When the band of the Zn-S stretch of SH bonded to Hf and Zn (mixed with the antisymmetric Hf-Cl stretch of Cl bonded to Hf; 2 modes per cell) at the reacting site after the step S-H* + HfCl4 → S-HfCl3* + HCl on zinc-blende ZnS(110) with 1 ML of H₂S (one per surface Zn), one-third dissociated into SH and H (supercell cross-section 1.2 nm²) is calculated with PBEsol (remark: the product may have lower forms), the harmonic wavenumber (intensity-weighted mean) is 316 cm-1.